DFT results

With DFT (r2SCAN), we obtain for chlorine trapped by the cobalt vacancy in CoSi (space group P2$_1$3) (Cl adjacent to 5 Si and 2 Co) (remark: rough, from a coarse k-mesh) a defect relaxation volume of 11.5 Å^3.
With DFT (r2SCAN), we obtain for sulfur trapped by the nitrogen vacancy in MoN (space group Pnma) (S adjacent to 6 Mo and 6 N) (remark: rough, from a coarse k-mesh) a defect relaxation volume of 9.8 Å^3.
With DD-r²SCAN, we obtain for a zirconium–nitrogen defect pair ($\mathrm{Zr_{Ga}}$–$\mathrm{N_{O}}$) in monoclinic Ga$_2$O$_3$ (lowest-energy configuration for each charge state) (remark: not checked against measurements) a relaxation volume in charge state 0 of 11.2 Å^3, a formation energy sensitivity to equibiaxial tensile strain in the (001) plane for the defect with charge 0, ∂E$_{form}$/∂ε of -206 meV/% and a formation energy change per unit tensile strain under [100] uniaxial stress, defect charge 0 of -50 meV/%.
With DFT (r2SCAN), we obtain for a zirconium–sulfur defect pair ($\mathrm{Zr_{Si}}$–$\mathrm{S_{O}}$) in alpha-quartz SiO$_2$ (lowest-energy configuration for each charge state) (remark: not checked against measurements) a relaxation volume for q = +1, E$_F$ at the VBM of 26.2 Å^3 and an Ω$_{rel}$ for q = +1 with E$_F$ at the conduction-band minimum of 41.1 Å^3.
With hybrid DFT (HSE06), we obtain for Li on Be's site next to a vacancy of Be in wurtzite BeO (space group P63mc) (in its lowest form at each charge) (remark: not checked against measurements) a relaxation volume in charge state 0 of 7.1 Å^3, a formation energy sensitivity to equibiaxial tensile strain in the (001) plane for the defect with charge 0, ∂E$_{form}$/∂ε of -173 meV/%, a dE_f/dε for uniaxial stress ∥ [100] (ε > 0 in tension, q = 0, min. over orientations) of -68 meV/% and a strain sensitivity of the defect formation energy under [100] uniaxial tensile stress, signed maximum over orientations (q = 0) of -60 meV/%.
Calculations on a magnesium–gallium defect pair ($\mathrm{Mg_{Si}}$–$\mathrm{Ga_{Si}}$) in 4H-SiC (lowest-energy configuration for each charge state) with hybrid DFT (HSE06) (remark: the pair may not be bound; not checked against measurements) yield a relaxation volume for q = -2, E$_F$ at the VBM of 12.5 Å^3, an Ω$_{rel}$ for q = -2 with E$_F$ at the conduction-band minimum of 11.8 Å^3, a biaxial strain coefficient of the formation energy ((001) plane, tensile strain positive) in charge state -2, Fermi energy at the valence-band maximum of -334 meV/%, a strain sensitivity of the defect formation energy under [100] uniaxial tensile stress, signed minimum over orientations (q = -2, Fermi level at VBM) of -137 meV/% and a max ∂E$_{form}$/∂ε for [100] uniaxial stress, tension positive, maximum taken over orientations, charge state q = -2, ε$_F$ = VBM of -130 meV/%.
Calculations on C on O's site next to interstitial Cu in alpha-Al2O3 (space group R-3c) (in its lowest form at each charge) with DFT (r2SCAN) (remark: not checked against measurements) yield a relaxation volume for q = -1, E$_F$ at the VBM of 18.4 Å^3, an Ω$_{rel}$ for q = -1 with E$_F$ at the conduction-band minimum of 10.5 Å^3, a biaxial strain coefficient of the formation energy ((001) plane, tensile strain positive) in charge state -1, Fermi energy at the valence-band maximum of -463 meV/%, a strain sensitivity of the defect formation energy under [100] uniaxial tensile stress, signed minimum over orientations (q = -1, Fermi level at VBM) of -184 meV/% and a max ∂E$_{form}$/∂ε for [100] uniaxial stress, tension positive, maximum taken over orientations, charge state q = -1, ε$_F$ = VBM of -152 meV/%.
Calculations on helium hopping between interstitial positions in VSi$_2$ (space group P6$_2$22) (highest-energy TS for 3D migration, He coordination: 1 V + 2 Si) with DFT (r2SCAN) (remark: rough, from a coarse k-mesh) yield a defect relaxation volume of 9.8 Å^3.
With DFT (r2SCAN), we obtain for F on O's site next to S on O's site in monoclinic HfO2 (space group P21/c) (in its lowest form at each charge) (remark: the pair may not be bound; not checked against measurements) a relaxation volume for q = +3, E$_F$ at the VBM of 7.9 Å^3, an Ω$_{rel}$ for q = +3 with E$_F$ at the conduction-band minimum of 10.5 Å^3, a biaxial strain coefficient of the formation energy ((001) plane, tensile strain positive) in charge state +3, Fermi energy at the valence-band maximum of -191 meV/% and a dE^f/dε under [100] uniaxial tension, charge state +3, E$_F$ = E$_V$ of 10 meV/%.
Calculations on a hydrogen interstitial defect in Ta (space group P4$_2$/mnm) (additional low-lying site, H in 4-fold Ta coordination, offset by 1.93 Å from the nearest unrelaxed Ta position) with DFT (r2SCAN) (remark: rough, from a coarse k-mesh) yield a defect relaxation volume of 2.0 Å^3.
With DD-r²SCAN, we obtain for a platinum–gallium defect pair ($\mathrm{Pt_{Si}}$–$\mathrm{Ga_{Si}}$) in diamond cubic Si (lowest-energy configuration for each charge state) a relaxation volume for q = +1, E$_F$ at the VBM of 1.6 Å^3, an Ω$_{rel}$ for q = +1 with E$_F$ at the conduction-band minimum of -1.1 Å^3, a biaxial strain coefficient of the formation energy ((001) plane, tensile strain positive) in charge state +1, Fermi energy at the valence-band maximum of -13 meV/%, a strain sensitivity of the defect formation energy under [110] uniaxial tensile stress, signed minimum over orientations (q = +1, Fermi level at VBM) of -11 meV/% and a max ∂E$_{form}$/∂ε for [110] uniaxial stress, tension positive, maximum taken over orientations, charge state q = +1, ε$_F$ = VBM of -1 meV/%.
With DFT (r2SCAN), we obtain for a nitrogen interstitial defect in MoP (space group P$\bar{6}$m2) (most favorable site, N coordination: 1 P + 3 Mo, host P off-lattice) (remark: rough, from a coarse k-mesh) a defect relaxation volume of 12.4 Å^3.